antiparallel bilayer of CdI2-type PbCl2 on InSe in AbbA BaC stacking, bottom-up stacking notation, uppercase anions, strained into a commensurate 1×1 cell
functional: optB86b-vdW
remark: not checked against measurements; sensitive to the choice of valence shells
interlayer spacing d (between the facing atomic planes): 2.971 angstrom

an antiparallel bilayer of BN in Ab Ba stacking, sites lettered from the bottom, anions in capitals
functional: r2SCAN+rVV10
interlayer spacing d (between the facing atomic planes): 3.302 angstrom
rigid-layer shear mode frequency: 34.7 cm⁻¹
rigid-layer breathing mode frequency: 87.0 cm⁻¹

monolayer MoSe2 capped with one WSSe layer (S-W-Se, Se facing up) in AbA BaB stacking order, bottom-up stacking notation, uppercase anions, strained into a commensurate 1×1 cell
functional: optB86b-vdW
remark: not checked against measurements; sensitive to the choice of valence shells
interlayer spacing d (between the facing atomic planes): 3.124 angstrom

anti-aligned HfS2 bilayer in the AbC AcB registry, under +4% biaxial strain, stacking listed bottom to top, anions in uppercase
functional: optB86b-vdW
remark: not checked against measurements; sensitive to the choice of valence shells
interlayer spacing d (between the facing atomic planes): 3.032 angstrom

a parallel bilayer of GaSe-type AlTe on InSe in AbbA BccB stacking, sites lettered from the bottom, anions in capitals, strained to a common lattice
functional: r2SCAN+rVV10
remark: not checked against measurements
interlayer spacing d (between the facing atomic planes): 3.351 angstrom
change in electrostatic potential from the bottom vacuum to the top vacuum: 98.3 mV
rigid-layer shear mode frequency: 12.8 cm⁻¹
rigid-layer breathing mode frequency: 23.3 cm⁻¹
2D electron density lost by the bottom layer to the top layer: -2.25 ×10¹² cm⁻²

R-type WS2 homobilayer with AbA BcB stacking, under +2% biaxial strain, stacking listed bottom to top, anions in uppercase
functional: r2SCAN+rVV10
remark: not checked against measurements
interlayer spacing d (between the facing atomic planes): 3.111 angstrom
change in electrostatic potential from the bottom vacuum to the top vacuum: -59.1 mV
rigid-layer shear mode frequency: 16.9 cm⁻¹
rigid-layer breathing mode frequency: 29.1 cm⁻¹
energy spacing between the highest and second-highest valence bands at K: 66 meV
mean on-site electrostatic potential of the top layer with respect to that of the bottom layer: -59.0 mV

antiparallel bilayer of H-WTe2 on H-MoTe2 in AbA BaB stacking, bottom-up stacking notation, uppercase anions, strained into a commensurate 1×1 cell
functional: optB86b-vdW
remark: not checked against measurements; sensitive to the choice of valence shells
interlayer spacing d (between the facing atomic planes): 3.407 angstrom

a parallel bilayer of PtSe2 on HfSe2 in AbC AbC stacking, sites lettered from the bottom, anions in capitals, strained to a common lattice
functional: r2SCAN+rVV10
remark: not checked against measurements
interlayer spacing d (between the facing atomic planes): 3.037 angstrom
change in electrostatic potential from the bottom vacuum to the top vacuum: -67.2 mV
rigid-layer shear mode frequency: 15.8 cm⁻¹
rigid-layer breathing mode frequency: 25.4 cm⁻¹
2D electron density lost by the bottom layer to the top layer: 2.89 ×10¹² cm⁻²

a bilayer of H-WSTe (Te-W-S from the bottom) on WSe2 in AbA BaB stacking, sites lettered from the bottom, anions in capitals, strained to a common lattice
functional: DFT-LDA
remark: not checked against measurements
interlayer spacing d (between the facing atomic planes): 3.202 angstrom
change in electrostatic potential from the bottom vacuum to the top vacuum: -1254.0 mV
rigid-layer shear mode frequency: 19.7 cm⁻¹
rigid-layer breathing mode frequency: 27.8 cm⁻¹

AbC AbC stacking configuration of the parallel PtSe2-on-SnS2 bilayer, bottom-up stacking notation, uppercase anions, strained into a commensurate 1×1 cell
functional: optB86b-vdW
remark: not checked against measurements; sensitive to the choice of valence shells
interlayer spacing d (between the facing atomic planes): 2.816 angstrom

an antiparallel bilayer of PtS2 in AbC AcB stacking, at -2% biaxial strain, sites lettered from the bottom, anions in capitals
functional: r2SCAN+rVV10
remark: not checked against measurements
interlayer spacing d (between the facing atomic planes): 2.986 angstrom
change in electrostatic potential from the bottom vacuum to the top vacuum: 88.0 mV
rigid-layer shear mode frequency: 18.1 cm⁻¹
rigid-layer breathing mode frequency: 27.9 cm⁻¹
mean on-site electrostatic potential of the top layer with respect to that of the bottom layer: 82.1 mV
2D electron density lost by the bottom layer to the top layer: -2.83 ×10¹² cm⁻²

Janus WSSe monolayer (S-W-Se, Se facing up) on a single WSe2 layer in AbA BcB registry, bottom-up stacking notation, uppercase anions, strained into a commensurate 1×1 cell
functional: optB86b-vdW
remark: not checked against measurements; sensitive to the choice of valence shells
interlayer spacing d (between the facing atomic planes): 3.087 angstrom

a parallel bilayer of H-MoTe2 in AbA BcB stacking, at -2% biaxial strain, sites lettered from the bottom, anions in capitals
functional: rev-vdW-DF2
remark: not checked against measurements; sensitive to the choice of valence shells
interlayer spacing d (between the facing atomic planes): 3.489 angstrom

an antiparallel bilayer of GaS in AbbA BaaB stacking, sites lettered from the bottom, anions in capitals
functional: DFT-LDA
remark: not checked against measurements
interlayer spacing d (between the facing atomic planes): 3.058 angstrom
rigid-layer shear mode frequency: 15.9 cm⁻¹
rigid-layer breathing mode frequency: 30.5 cm⁻¹

a parallel bilayer of SnSe2 on GaSe in AbbA BcA stacking, sites lettered from the bottom, anions in capitals, strained to a common lattice
functional: rev-vdW-DF2
remark: not checked against measurements; sensitive to the choice of valence shells
interlayer spacing d (between the facing atomic planes): 3.137 angstrom

an antiparallel bilayer of PtSe2 in AbC AcB stacking, at +4% biaxial strain, sites lettered from the bottom, anions in capitals
functional: DFT-LDA
remark: not checked against measurements
interlayer spacing d (between the facing atomic planes): 2.539 angstrom
change in electrostatic potential from the bottom vacuum to the top vacuum: 95.5 mV
rigid-layer shear mode frequency: 19.8 cm⁻¹
rigid-layer breathing mode frequency: 35.4 cm⁻¹
mean on-site electrostatic potential of the top layer with respect to that of the bottom layer: 80.0 mV

anti-aligned SnS2 bilayer in the AbC AcB registry, compressed along the stacking direction at 4 GPa, stacking written bottom first, anions in caps
functional: r2SCAN+rVV10
remark: not checked against measurements
interlayer spacing d (between the facing atomic planes): 2.627 angstrom
change in electrostatic potential from the bottom vacuum to the top vacuum: 41.4 mV
rigid-layer shear mode frequency: 32.7 cm⁻¹
rigid-layer breathing mode frequency: 55.4 cm⁻¹
mean on-site electrostatic potential of the top layer with respect to that of the bottom layer: 40.8 mV
2D electron density lost by the bottom layer to the top layer: -1.45 ×10¹² cm⁻²

antiparallel bilayer of MoS2 in AbA CbC stacking, registry given bottom first, anions in caps
functional: r2SCAN+rVV10
interlayer spacing d (between the facing atomic planes): 3.174 angstrom
rigid-layer shear mode frequency: 16.6 cm⁻¹
rigid-layer breathing mode frequency: 33.6 cm⁻¹

bilayer van der Waals heterostructure of SnS2 on GaSe with parallel AbbA BcA stacking, bottom-up stacking notation, uppercase anions, strained into a commensurate 1×1 cell
functional: optB86b-vdW
remark: not checked against measurements; sensitive to the choice of valence shells
interlayer spacing d (between the facing atomic planes): 3.064 angstrom

R-type WSe2 homobilayer with AbA BcB stacking, compressed along the stacking direction at 0.5 GPa, stacking written bottom first, anions in caps
functional: r2SCAN+rVV10
remark: not checked against measurements
interlayer spacing d (between the facing atomic planes): 3.216 angstrom
change in electrostatic potential from the bottom vacuum to the top vacuum: -54.5 mV
rigid-layer shear mode frequency: 15.1 cm⁻¹
rigid-layer breathing mode frequency: 27.0 cm⁻¹
energy spacing between the highest and second-highest valence bands at K: 62 meV
mean on-site electrostatic potential of the top layer with respect to that of the bottom layer: -52.8 mV

double-layer α-In2Se3 with an AcBbA lower layer (4-fold side up) and a BcCaB upper layer (4-fold side down), under +2% biaxial strain, stacking listed bottom to top, anions in uppercase
functional: r2SCAN+rVV10
remark: not checked against measurements; a layer's own planes slip at some shifts, so it may keep its form only by symmetry
interlayer spacing d (between the facing atomic planes): 3.085 angstrom
change in electrostatic potential from the bottom vacuum to the top vacuum: 10.1 mV
rigid-layer shear mode frequency: 12.7 cm⁻¹
rigid-layer breathing mode frequency: 21.4 cm⁻¹
mean on-site electrostatic potential of the top layer with respect to that of the bottom layer: 9.1 mV
2D electron density lost by the bottom layer to the top layer: 0.20 ×10¹² cm⁻²

parallel bilayer of GaS on H-MoTe2 in AbA BccB stacking, bottom-up stacking notation, uppercase anions, strained into a commensurate 1×1 cell
functional: r2SCAN+rVV10
remark: not checked against measurements
interlayer spacing d (between the facing atomic planes): 3.374 angstrom
change in electrostatic potential from the bottom vacuum to the top vacuum: 6.1 mV
rigid-layer shear mode frequency: 15.9 cm⁻¹
rigid-layer breathing mode frequency: 26.9 cm⁻¹
2D electron density lost by the bottom layer to the top layer: 0.52 ×10¹² cm⁻²

AbbA BccB-stacked parallel InSe bilayer, compressed along the stacking direction at 8 GPa, stacking written bottom first, anions in caps
functional: DFT-LDA
remark: not checked against measurements
interlayer spacing d (between the facing atomic planes): 2.296 angstrom
change in electrostatic potential from the bottom vacuum to the top vacuum: -22.3 mV
rigid-layer shear mode frequency: 32.4 cm⁻¹
rigid-layer breathing mode frequency: 54.0 cm⁻¹
mean on-site electrostatic potential of the top layer with respect to that of the bottom layer: -17.9 mV

a bilayer of WSSe (S-W-Se from the bottom) on MoSSe (S-Mo-Se from the bottom) in AbA BcB stacking, sites lettered from the bottom, anions in capitals, strained to a common lattice
functional: rev-vdW-DF2
remark: not checked against measurements; sensitive to the choice of valence shells
interlayer spacing d (between the facing atomic planes): 3.086 angstrom

MoSi2N4/MoSi2N4 bilayer at 0° twist in AbBcBbA BcCaCcB registry, registry given bottom first, anions in caps
functional: optB86b-vdW
remark: not checked against measurements; sensitive to the choice of valence shells
interlayer spacing d (between the facing atomic planes): 2.988 angstrom

an antiparallel bilayer of ZrSe2 on GaSe in AbbA BaC stacking, sites lettered from the bottom, anions in capitals, strained to a common lattice
functional: DFT-LDA
remark: not checked against measurements
interlayer spacing d (between the facing atomic planes): 3.070 angstrom
change in electrostatic potential from the bottom vacuum to the top vacuum: -60.4 mV
rigid-layer shear mode frequency: 10.6 cm⁻¹
rigid-layer breathing mode frequency: 29.6 cm⁻¹

AbC AbC stacking configuration of the parallel SnS2-on-ZrS2 bilayer, bottom-up stacking notation, uppercase anions, strained into a commensurate 1×1 cell
functional: optB86b-vdW
remark: not checked against measurements; sensitive to the choice of valence shells
interlayer spacing d (between the facing atomic planes): 2.922 angstrom

an antiparallel bilayer of HfSe2 in AbC AcB stacking, under a vertical pressure of 2 GPa, sites lettered from the bottom, anions in capitals
functional: r2SCAN+rVV10
remark: not checked against measurements
interlayer spacing d (between the facing atomic planes): 2.958 angstrom
change in electrostatic potential from the bottom vacuum to the top vacuum: 77.3 mV
rigid-layer shear mode frequency: 16.0 cm⁻¹
rigid-layer breathing mode frequency: 37.1 cm⁻¹
mean on-site electrostatic potential of the top layer with respect to that of the bottom layer: 62.9 mV
2D electron density lost by the bottom layer to the top layer: -1.85 ×10¹² cm⁻²

bilayer of MoSSe (S-Mo-Se from the bottom) in AbA BaB stacking, registry given bottom first, anions in caps
functional: r2SCAN+rVV10
interlayer spacing d (between the facing atomic planes): 3.188 angstrom
rigid-layer shear mode frequency: 18.7 cm⁻¹
rigid-layer breathing mode frequency: 33.3 cm⁻¹

a bilayer of H-MoSTe (S-Mo-Te from the bottom) on WSe2 in AbA BaB stacking, sites lettered from the bottom, anions in capitals, strained to a common lattice
functional: rev-vdW-DF2
remark: not checked against measurements; sensitive to the choice of valence shells
interlayer spacing d (between the facing atomic planes): 3.081 angstrom

anti-aligned MgCl2-on-H-MoTe2 bilayer in the AbA BaC registry, bottom-up stacking notation, uppercase anions, strained into a commensurate 1×1 cell
functional: rev-vdW-DF2
remark: not checked against measurements; sensitive to the choice of valence shells
interlayer spacing d (between the facing atomic planes): 3.416 angstrom

bilayer van der Waals heterostructure of HfS2 on GaS with parallel AbbA BcA stacking, bottom-up stacking notation, uppercase anions, strained into a commensurate 1×1 cell
functional: rev-vdW-DF2
remark: not checked against measurements; sensitive to the choice of valence shells
interlayer spacing d (between the facing atomic planes): 3.048 angstrom